compound & method & remark & distance to the nearest W atom (at the step's foot) [Å] & Bader charge (at the step's foot) [e] & magnitude of its Hirshfeld spin moment (at the step's foot) [μB] \\
\hline
single Cu adatom at a close-packed step of W(110) & r2SCAN+rVV10 & the slab's magnetism may be an artefact & 2.46 & -0.26 & 0.00 \\